Formula  Symmetry  Theory  Total magnetic moment per atom [μB per atom]
GaPtCa2C6  P-6m2, No. 187  r²SCAN  0.00
Mg2B2O5  P-1  r²SCAN  0.00